Computed values

Within HSE06 hybrid DFT, the Li2Ba2SbBi (11-20) surface in P-6m2 (4.9 Å film) is found to have a CBM depth below vacuum of 1.9 eV.
Within r2SCAN meta-GGA, an isolated sheet of Cu2CrSe4 in I-42m (3 layers) is found to have a CBM depth below vacuum of 4.9 eV.
the anatase hafnium oxide (110) surface (8.4 Å film) was studied in DFT-LDA, where its CBM depth below vacuum equals 2.9 eV. As measured, HfO2 (phase not stated) has an electron affinity of 2.5 eV.
An isolated sheet of MgSn2O3 in Pmm2 (2 layers) was studied in HISS+SOC (remark: doubtful), where its CBM depth below vacuum equals 1.6 eV.
Within HSE06 hybrid DFT, the (11-20) surface of CsIBr2 in R-3m (6.4 Å film) is found to have a CBM depth below vacuum of 3.8 eV.
Within DFT (PBEsol), the SrCa4O5 (010) surface in C2/m (3.4 Å film) is found to have a CBM depth below vacuum of 1.4 eV.
the In2AlAs3 (010) surface in Imm2 (18.9 Å film) was studied in r2SCAN meta-GGA, where its CBM depth below vacuum equals 4.0 eV.
Within DFT (PBEsol), the (100) surface of HfGeO4 in I41/amd (10.0 Å film) is found to have a CBM depth below vacuum of 4.0 eV.
Within r2SCAN meta-GGA, the PbClI (100) surface in P4/nmm (14.2 Å film) is found to have a CBM depth below vacuum of 3.7 eV.
Within HSE06 hybrid DFT, the K2PdS2 (100) surface in Pbam (10.2 Å film) is found to have a CBM depth below vacuum of 3.1 eV.
Within DFT-LDA, the barium zincate (100) surface in Pna2_1 (12.6 Å film) is found to have a CBM depth below vacuum of 1.4 eV.
the Ti6WO12 (10-11) surface in R-3 (11.3 Å film) was studied in HSE12, where its CBM depth below vacuum equals 3.9 eV.
Within r2SCAN meta-GGA, a neutral Bi-on-Sb antisite in a sheet of BiSbTe3 (20-atom cell) is found to have a CBM depth below vacuum of 4.3 eV.
An isolated sheet of SrMg2I6 in C2/m (1 layer) was studied in rev-vdW-DF2, where its CBM depth below vacuum equals 3.1 eV.
The (100) surface of Mg2AgAlS4 in I-42m (5.7 Å film) was studied in r2SCAN+rVV10, where its CBM depth below vacuum equals 4.4 eV.
Within HSE03+SOC, the (100) surface of CsLiPbSe2 in C2/m (7.6 Å film) is found to have a CBM depth below vacuum of 2.5 eV.
Within HSE12s, the (101) surface of scheelite-type LuVO4 in I41/a (9.0 Å film) is found to have a CBM depth below vacuum of 2.4 eV.
Within HSE12s, the (010) surface of Rb2Na3Br5 in C2/m (4.5 Å film) is found to have a CBM depth below vacuum of 1.5 eV.
Within LAK, the (001) surface of Pb2CdS3 in Immm (6.1 Å film) is found to have a CBM depth below vacuum of 4.3 eV.
Within vdW-DF, the YCuSTe (100) surface in P2_1/c (12.4 Å film) is found to have a CBM depth below vacuum of 3.5 eV.
Within HISS+SOC, the In2PBi (110) surface in I-42d (6.7 Å film) is found to have a CBM depth below vacuum of 4.2 eV.
the BaIrGaO6 (11-20) surface in P312 (7.8 Å film) was studied in HSE06 hybrid DFT, where its CBM depth below vacuum equals 5.9 eV.
the LiLuSTe (11-20) surface in P3m1 (8.2 Å film) was studied in r2SCAN+D3(BJ)+SOC, where its CBM depth below vacuum equals 2.9 eV.
Within HSE12, a neutral Mn-on-Cr antisite in a sheet of MnCr2O8 (33-atom cell) is found to have a CBM depth below vacuum of 7.3 eV.
The (11-20) surface of Hf2TiSiC4 in P3m1 (6.8 Å film) was studied in HISS, where its CBM depth below vacuum equals 2.4 eV.
Within r2SCAN+rVV10, the CeTi2O6 (11-20) surface in P-31m (10.1 Å film) is found to have a CBM depth below vacuum of 5.4 eV.
Within HSE06 hybrid DFT, the (0001) surface of LaYO3 in R-3 (10.2 Å film) is found to have a CBM depth below vacuum of 0.7 eV.
Within HSE06 hybrid DFT, an isolated sheet of Ge4SSe3 in Cmc2_1 (1 layer) is found to have a CBM depth below vacuum of 3.2 eV.
Within DFT (PBEsol), the LaScNiS3 (010) surface in P2_1/m (3.7 Å film) is found to have a CBM depth below vacuum of 3.2 eV.
the scandium aluminate (010) surface in P2_1/m (11.3 Å film) was studied in r2SCAN+rVV10, where its CBM depth below vacuum equals 1.5 eV.
Within DFT (PBEsol), the (001) surface of TiMnO4 in P2/c (4.9 Å film) (remark: not the ground state) is found to have a CBM depth below vacuum of 5.8 eV.
the low-cristobalite beryllium fluoride (001) surface (8.3 Å film) was studied in v2-sregTM, where its CBM depth below vacuum equals 2.7 eV.